Within HISS, oxygen vacancy in amorphous indium–gallium oxide (In:Ga atomic ratio 1:1) (180-atom supercell, sample 3, EF at the CBM, referenced to ½O2) (remark: a learned potential made the glass; not checked against measurements; corrected for the glass's own relaxation) is found to have a minimum formation energy among the sites for charge +2 of 2.73 eV.
Within HSE06 (relaxed in HSE06), amorphous indium gallium zinc oxide (In:Ga:Zn = 2:3:1 in atomic ratio) with interstitial hydrogen (174-atom supercell, sample 6, EF at the CBM, referenced to ½H2) (remark: a learned potential made the glass; not checked against measurements; includes a lasting rearrangement of the glass) is found to have a formation energy at the energetically preferred site for a hydroxyl beside a pair of trapped electrons, net charge -1 of -0.63 eV.
Within DFT-r2SCAN, vacant O site in amorphous In–Ga–Zn oxide (In:Ga:Zn = 1:3:2) (sample-averaged, EF = CBM, ½O2 reference) (remark: a learned potential made the glass; not checked against measurements) is found to have a minimum formation energy among the sites for charge +2 of 2.53 eV and a minimum formation energy among the sites for charge 0 of 2.77 eV.
Within DFT-HSE06, interstitial H in amorphous In-Ga-Zn oxide (In:Ga:Zn = 3:1:2) (168-atom sample no. 1, Fermi level at the conduction band minimum, against ½H2) (remark: a learned potential made the glass; not checked against measurements) is found to have a minimum formation energy among the sites for charge +1 of -1.35 eV, a formation energy E_f at the most favorable site for charge -1, with the -1 state restricted to the hydride of 0.91 eV and a formation energy at the energetically preferred site for a hydroxyl beside a pair of trapped electrons, net charge -1 of 0.67 eV.
amorphous indium gallium zinc oxide (In:Ga:Zn = 3:1:1 in atomic ratio) with interstitial hydrogen (168-atom supercell, sample 4, EF at the CBM, referenced to ½H2) was studied in HISS (remark: a learned potential made the glass; not checked against measurements), where its minimum formation energy among the sites for charge +1 equals -0.62 eV and its formation energy E_f at the most favorable site for charge -1, with the -1 state restricted to the hydride equals 0.61 eV.
oxygen vacancy in amorphous indium–zinc oxide (In:Zn atomic ratio 5:1) (174-atom supercell, sample 7, EF at the CBM, referenced to ½O2) was studied in HSE06 (relaxed in HSE06) (remark: a learned potential made the glass; not checked against measurements), where its minimum formation energy among the sites for charge 0 equals 2.54 eV.
Within DD-PBE0, vacant O site in amorphous In–Ga–Zn oxide (In:Ga:Zn = 1:1:4) (156-atom supercell, sample 3, EF at the CBM, referenced to ½O2) (remark: a learned potential made the glass; not checked against measurements) is found to have a minimum formation energy among the sites for charge +2 of 3.20 eV and a minimum formation energy among the sites for charge 0 of 2.42 eV.
O vacancy in low-density a-InGaZnO4 (density 5.53 g/cm³) (168-atom supercell, sample 7, EF at the CBM, referenced to ½O2) was studied in DFT-HSE06 (remark: a learned potential made the glass; not checked against measurements; corrected for the glass's own relaxation), where its minimum formation energy among the sites for charge 0 equals 2.36 eV.
Within DFT-r2SCAN, interstitial hydrogen in amorphous gallium zinc oxide (Ga:Zn = 1:2) (156-atom supercell, sample 3, EF at the CBM, referenced to ½H2) (remark: a learned potential made the glass; not checked against measurements) is found to have a minimum formation energy among the sites for charge +1 of -1.00 eV and a formation energy E_f at the most favorable site for charge -1, with the -1 state restricted to the hydride of 0.38 eV.
amorphous indium gallium zinc oxide (In:Ga:Zn = 3:2:1 in atomic ratio) with interstitial hydrogen (174-atom supercell, sample 7, EF at the CBM, referenced to ½H2) was studied in HSE06 (relaxed in HSE06) (remark: a learned potential made the glass; not checked against measurements), where its minimum formation energy among the sites for charge +1 equals -1.20 eV, its formation energy E_f at the most favorable site for charge -1, with the -1 state restricted to the hydride equals 0.98 eV and its formation energy at the energetically preferred site for a hydroxyl beside a pair of trapped electrons, net charge -1 equals 0.00 eV.
an O vacancy in amorphous In-Ga-Zn oxide (In:Ga:Zn = 1:1:2) (162-atom sample no. 1, Fermi level at the conduction band minimum, against ½O2) was studied in DFT-r2SCAN (remark: a learned potential made the glass; not checked against measurements; corrected for the glass's own relaxation), where its minimum formation energy among the sites for charge +2 equals 2.02 eV.
Within HSE06 (relaxed in HSE06), oxygen vacancy in amorphous gallium–zinc oxide (Ga:Zn atomic ratio 5:1) (174-atom supercell, sample 4, EF at the CBM, referenced to ½O2) (remark: a learned potential made the glass; not checked against measurements) is found to have a minimum formation energy among the sites for charge +2 of 3.99 eV and a minimum formation energy among the sites for charge 0 of 2.55 eV.
interstitial H in amorphous In-Ga-Zn oxide (In:Ga:Zn = 1:2:1) (171-atom sample no. 8, Fermi level at the conduction band minimum, against ½H2) was studied in HSE06 (relaxed in HSE06) (remark: a learned potential made the glass; not checked against measurements; includes a lasting rearrangement of the glass), where its formation energy at the energetically preferred site for a hydroxyl beside a pair of trapped electrons, net charge -1 equals -0.84 eV.
Within DFT-r2SCAN, interstitial H in amorphous In-Ga-Zn oxide (In:Ga:Zn = 4:1:1) (174-atom sample no. 1, Fermi level at the conduction band minimum, against ½H2) (remark: a learned potential made the glass; not checked against measurements) is found to have a minimum formation energy among the sites for charge +1 of -1.76 eV and a formation energy E_f at the most favorable site for charge -1, with the -1 state restricted to the hydride of 1.21 eV.
interstitial hydrogen in amorphous indium zinc oxide (In:Zn = 1:2) (156-atom supercell, sample 2, EF at the CBM, referenced to ½H2) was studied in HISS (remark: a learned potential made the glass; not checked against measurements; corrected for the glass's own relaxation), where its minimum formation energy among the sites for charge +1 equals -1.19 eV.
Within DFT-r2SCAN, interstitial hydrogen in amorphous indium zinc oxide (In:Zn = 1:3) (153-atom supercell, sample 4, EF at the CBM, referenced to ½H2) (remark: a learned potential made the glass; not checked against measurements; the trap may ionise in a larger cell; includes a lasting rearrangement of the glass) is found to have a formation energy at the energetically preferred site for a hydroxyl beside a pair of trapped electrons, net charge -1 of 1.17 eV.
Within HISS, interstitial hydrogen in amorphous In2O3 (180-atom supercell, sample 4, EF at the CBM, referenced to ½H2) (remark: a learned potential made the glass; not checked against measurements; includes a lasting rearrangement of the glass) is found to have a formation energy at the energetically preferred site for a hydroxyl beside a pair of trapped electrons, net charge -1 of -0.38 eV.
amorphous indium gallium zinc oxide (In:Ga:Zn = 2:1:1 in atomic ratio) with interstitial hydrogen (171-atom supercell, sample 3, EF at the CBM, referenced to ½H2) was studied in DFT-r2SCAN (remark: a learned potential made the glass; not checked against measurements; the trap may ionise in a larger cell), where its formation energy at the energetically preferred site for a hydroxyl beside a pair of trapped electrons, net charge -1 equals 0.71 eV.
Within DFT-r2SCAN, vacant O site in amorphous In–Ga–Zn oxide (In:Ga:Zn = 1:4:1) (174-atom supercell, sample 2, EF at the CBM, referenced to ½O2) (remark: a learned potential made the glass; not checked against measurements) is found to have a minimum formation energy among the sites for charge +2 of 2.72 eV and a minimum formation energy among the sites for charge 0 of 2.90 eV.
Within DD-PBE0, an O vacancy in amorphous Ga2O3 (180-atom sample no. 7, Fermi level at the conduction band minimum, against ½O2) (remark: a learned potential made the glass; not checked against measurements) is found to have a minimum formation energy among the sites for charge +2 of 4.47 eV.
an O vacancy in amorphous In-Zn oxide (In:Zn = 2:1) (168-atom sample no. 1, Fermi level at the conduction band minimum, against ½O2) was studied in HSE06 (relaxed in HSE06) (remark: a learned potential made the glass; not checked against measurements), where its minimum formation energy among the sites for charge +2 equals 1.39 eV and its minimum formation energy among the sites for charge 0 equals 2.10 eV.
interstitial H in amorphous In-Ga-Zn oxide (In:Ga:Zn = 2:2:1) (168-atom sample no. 2, Fermi level at the conduction band minimum, against ½H2) was studied in DFT-r2SCAN (remark: a learned potential made the glass; not checked against measurements), where its minimum formation energy among the sites for charge +1 equals -1.41 eV, its formation energy E_f at the most favorable site for charge -1, with the -1 state restricted to the hydride equals 0.38 eV and its formation energy at the energetically preferred site for a hydroxyl beside a pair of trapped electrons, net charge -1 equals 0.16 eV.
vacant O site in amorphous In–Ga–Zn oxide (In:Ga:Zn = 2:1:2) (sample-averaged, EF = CBM, ½O2 reference) was studied in HISS (remark: a learned potential made the glass; not checked against measurements), where its minimum formation energy among the sites for charge +2 equals 2.62 eV and its minimum formation energy among the sites for charge 0 equals 2.64 eV.
amorphous indium gallium zinc oxide (In:Ga:Zn = 5:1:6 in atomic ratio) with interstitial hydrogen (sample-averaged, EF = CBM, ½H2 reference) was studied in HISS (remark: a learned potential made the glass; not checked against measurements), where its minimum formation energy among the sites for charge +1 equals -0.91 eV and its formation energy E_f at the most favorable site for charge -1, with the -1 state restricted to the hydride equals 0.44 eV.
Within DFT-HSE06, interstitial H in amorphous Ga-Zn oxide (Ga:Zn = 1:1) (162-atom sample no. 1, Fermi level at the conduction band minimum, against ½H2) (remark: a learned potential made the glass; not checked against measurements; includes a lasting rearrangement of the glass) is found to have a formation energy at the energetically preferred site for a hydroxyl beside a pair of trapped electrons, net charge -1 of -0.03 eV.
Within DD-PBE0, an O vacancy in amorphous In-Ga oxide (In:Ga = 1:5) (180-atom sample no. 3, Fermi level at the conduction band minimum, against ½O2) (remark: a learned potential made the glass; not checked against measurements) is found to have a minimum formation energy among the sites for charge +2 of 3.58 eV and a minimum formation energy among the sites for charge 0 of 2.83 eV.
amorphous indium gallium zinc oxide (In:Ga:Zn = 1:3:6 in atomic ratio) with interstitial hydrogen (154-atom supercell, sample 2, EF at the CBM, referenced to ½H2) was studied in HISS (remark: a learned potential made the glass; not checked against measurements), where its minimum formation energy among the sites for charge +1 equals -0.52 eV, its formation energy E_f at the most favorable site for charge -1, with the -1 state restricted to the hydride equals -0.09 eV and its formation energy at the energetically preferred site for a hydroxyl beside a pair of trapped electrons, net charge -1 equals -0.49 eV.
Within DFT-HSE06, oxygen vacancy in amorphous gallium–zinc oxide (Ga:Zn atomic ratio 1:5) (150-atom supercell, sample 7, EF at the CBM, referenced to ½O2) (remark: a learned potential made the glass; not checked against measurements; corrected for the glass's own relaxation) is found to have a minimum formation energy among the sites for charge +2 of 2.47 eV.
Within DFT-r2SCAN, interstitial hydrogen in amorphous indium gallium oxide (In:Ga = 3:1) (180-atom supercell, sample 2, EF at the CBM, referenced to ½H2) (remark: a learned potential made the glass; not checked against measurements; the trap may ionise in a larger cell) is found to have a formation energy at the energetically preferred site for a hydroxyl beside a pair of trapped electrons, net charge -1 of 0.59 eV.
Within DFT-r2SCAN, interstitial hydrogen in amorphous indium gallium oxide (In:Ga = 2:1) (180-atom supercell, sample 5, EF at the CBM, referenced to ½H2) (remark: a learned potential made the glass; not checked against measurements) is found to have a minimum formation energy among the sites for charge +1 of -1.36 eV and a formation energy E_f at the most favorable site for charge -1, with the -1 state restricted to the hydride of 1.11 eV.
Within HISS, oxygen vacancy in amorphous indium–gallium oxide (In:Ga atomic ratio 1:2) (180-atom supercell, sample 4, EF at the CBM, referenced to ½O2) (remark: a learned potential made the glass; not checked against measurements) is found to have a minimum formation energy among the sites for charge 0 of 3.00 eV.
interstitial hydrogen in amorphous indium zinc oxide (In:Zn = 1:1) (162-atom supercell, sample 6, EF at the CBM, referenced to ½H2) was studied in DFT-r2SCAN (remark: a learned potential made the glass; not checked against measurements), where its minimum formation energy among the sites for charge +1 equals -1.41 eV and its formation energy E_f at the most favorable site for charge -1, with the -1 state restricted to the hydride equals 0.64 eV.